Q: What does r2SCAN+rVV10 give for a polar tetragonal (P4mm) BaTiO3(001) slab between the (001) faces of two short-circuited platinum electrodes (17 cation planes thick, ending in TiO2, fcc Pt strained to fit the film, abrupt single-domain model, with Sn in place of all the outermost cations at its top interface, polarized toward the top interface, at the interface that the polarization points toward) (remark: not checked against measurements)?
A: The interfacial separation (outermost film cations to first electrode plane) is 2.17 Å, the rumpling of the electrode's first atomic plane is 0.00 Å, the total Bader charge in the interface-side half of the electrode slab is -1.30 e/nm², the mean Bader charge on the outermost oxygen atoms of the film is -1.22 e and the z(outermost O) − z(outermost cations) in the film (z pointing outward) is -0.47 Å.